The Li_Zn-H_i associate in indium gallium zinc oxide (InGaZnO4) (P2/m, no. 10) (with its cations ordered, net spin 1 μB at charge +1 and 0 μB at charge 0) was studied in HISS (remark: this method missed its lab check), where its transition level above valence band (+1/0) equals 0.67 eV and its transition level below conduction band (+1/0) equals 3.38 eV.
A S_O center in t-O2Zr was studied in HSE (remark: an unsure finite-size correction; the host's gap may be too narrow), where its transition level above valence band (+6/+2) equals 2.56 eV and its transition level below conduction band (+6/+2) equals 3.18 eV.
Within r2SCAN+rVV10, lithium ad-atom on a free-standing single sheet of hexagonal BN (remark: such values missed their lab check) is found to have a transition level above valence band (+1/0) of 2.64 eV and a transition level relative to the vacuum level (+1/0) of -3.40 eV.
Within r²SCAN, N on O's site next to a vacancy of O in HfZrO4 (Pc) (an ordered alloy, in its lowest form at each charge) (remark: its two charges lie on unlike sites or axes; not checked against measurements) is found to have a transition level above valence band (0/-1) of 3.31 eV, a pressure coefficient of the transition level's height above the valence band (0/-1) of 0 meV/GPa and a pressure coefficient of the transition level's depth below the conduction band (0/-1) of 13 meV/GPa.
Within rev-vdW-DF2, Os on Mo's site in free-standing monolayer 2H-MoS2 (remark: such values missed their lab check) is found to have a transition level above valence band (+2/+1) of 0.00 eV, a transition level below conduction band (+2/+1) of 1.73 eV, a transition level relative to the vacuum level (+2/+1) of -6.16 eV, a transition level above valence band (+1/0) of 0.75 eV, a transition level below conduction band (+1/0) of 0.98 eV and a transition level relative to the vacuum level (+1/0) of -5.42 eV.
An Ag_i center in monoclinic HfO2 (net spin 0 μB at charge +3 and 1 μB at charge +2) was studied in HISS (remark: this method missed its lab check), where its transition level above valence band (+3/+2) equals 1.46 eV and its transition level below conduction band (+3/+2) equals 5.11 eV.
Within r2SCAN+rVV10 + SOC, Pt_Te in free-standing monolayer 2H-MoTe2 (remark: such values missed their lab check) is found to have a transition level above valence band (-1/-2) of 1.58 eV, a transition level below conduction band (-1/-2) of -0.54 eV and a transition level relative to the vacuum level (-1/-2) of -3.36 eV.
Within HISS, an Ag_Ga center in gallium nitride (GaN) (net spin 3 μB at charge +1 and 2 μB at charge 0) (remark: this method missed its lab check) is found to have a transition level above valence band (+1/0) of 0.97 eV and a transition level below conduction band (+1/0) of 3.09 eV.